Simulation summary

Crystal  System  Theory  Remark  Result
free-standing (010) slab of monoclinic (P21/c) HfO₂ with 6 cation layers  adsorbate density 1 NH₃/26 Å² on each face  r2SCAN+rVV10  the same calculation in HSE06 missed its lab check; sensitive to the arrangement of H; the k-mesh can miss a band edge  bulk-referenced ionization potential (average of the two surfaces) 6.66 eV
a free-standing (111) film of 8 cation layers cut from cubic (Fm-3m) ZrO2  bare, held to its symmetry  one-shot HSE06 on r2SCAN+rVV10 orbitals and geometries  not checked against measurements; keeps its phase only while its symmetry is held; the k-mesh can miss a band edge  ionisation energy (mean of both faces) 7.90 eV; mean electron affinity of the two faces 2.74 eV; computed energy gap (counting any surface states) 5.16 eV
a free-standing (001) film of 6 cation layers cut from polar orthorhombic (Pca21) Hf0.5Zr0.5O2  polar axis c, Hf and Zr in alternate planes, with 2 H2O taken up on each face per 26 Å² cell, faces named by its polarization as cut  HSE06 on r2SCAN+rVV10 geometries  not checked against measurements; the film left that phase as it relaxed, and what it became depends on the search; sensitive to the arrangement of H; the k-mesh can miss a band edge  ionisation energy of the positively polarised face 7.48 eV; IE of the P⁻ face 7.48 eV; E_vac − E_CBM at the positive polar face 2.02 eV; electron affinity E_vac − EC on the side with negative bound polarization charge 2.02 eV; computed energy gap (counting any surface states) 5.46 eV